{"compound": "GeSiS₄", "space_group": "I-4", "system": "-1.5% uniaxial strain along [001]", "method": "GW (G0W0 from PBE)", "calculated min. direct gap [eV]": 4.013}
{"compound": "LiAu2", "space_group": "Cmmm", "method": "PBEsol", "remark": "doubtful", "a-axis lattice constant [angstrom]": 4.781}